1. m-zirconium dioxide, Ga substituting for Zr paired with Hf substituting for Zr, charge 0, spin 1/2, about C1 symmetry, nucleus: Zr with 7 O at 2.05 to 2.29 Å, 2.29 Å from the atom with the most spin: DD-PBE0 on HSE06 geometries (remark: a lower, rearranged state exists; the isotropic part lacks core polarization) b(⁹¹Zr) (axial hf coupling, A∥ = a + 2b) 0.55 MHz